First-principles data

With r2SCAN, we obtain for CaY$_2$GeC in P4/mmm an occupied C 2p band center relative to the Fermi level of -1.70 eV. Calculations on SmGaSb2 in C2221 with r²SCAN+rVV10 yield an occupied Sb 5s band center relative to the Fermi level of -9.16 eV, an occupation n_5p per Sb atom of 3.4 and an occupied Sb 5p band center relative to the Fermi level of -2.57 eV. Calculations on TlTe in I4/mcm with r²SCAN+rVV10 yield an occupied Te 5p band center relative to the Fermi level of -2.19 eV. With r²SCAN+rVV10, we obtain for In1 Mn1 Sr2 Te5 in Cmc21, no. 36 an occupied Te 5s band center relative to the Fermi level of -10.61 eV, an occupation n_5p per Te atom of 4.8 and an occupied Te 5p band center relative to the Fermi level of -2.09 eV. With r2SCAN, we obtain for CaY2SnC in P4/mmm an occupied C 2p band center relative to the Fermi level of -1.62 eV. With r²SCAN+rVV10, we obtain for Y$_2$ScZrSb$_4$ in P2/m an occupied Sb 5s band center relative to the Fermi level of -9.75 eV, an occupation n_5p per Sb atom of 3.9 and an occupied Sb 5p band center relative to the Fermi level of -2.95 eV. With r²SCAN+rVV10, we obtain for AgBi$_6$S$_9$ in C2/m an occupied S 3p band center relative to the Fermi level of -3.92 eV. Calculations on La4SbPTe2 in P2/m with r²SCAN+rVV10 yield an occupied Sb 5p band center relative to the Fermi level of -2.37 eV, an occupation n_3p per P atom of 3.8, an occupied P 3p band center relative to the Fermi level of -2.64 eV, an occupation n_5s per Te atom of 1.6, an occupied Te 5s band center relative to the Fermi level of -11.90 eV and an occupation n_5p per Te atom of 4.4. With r²SCAN+rVV10, we obtain for HfTaTe$_4$ in C2/m an occupied Te 5p band center relative to the Fermi level of -3.21 eV. With r²SCAN+rVV10, we obtain for Ti$_2$AsSe$_6$ in C2/m an occupied Se 4p band center relative to the Fermi level of -2.56 eV. With r²SCAN+rVV10, we obtain for Ba$_3$Y$_4$Te$_8$ in C2/m an occupied Te 5p band center relative to the Fermi level of -3.48 eV. Calculations on BaSnSb$_2$ in I4/mcm with r²SCAN+rVV10 yield an occupied Sb 5s band center relative to the Fermi level of -8.81 eV, an occupation n_5p per Sb atom of 3.9 and an occupied Sb 5p band center relative to the Fermi level of -2.05 eV.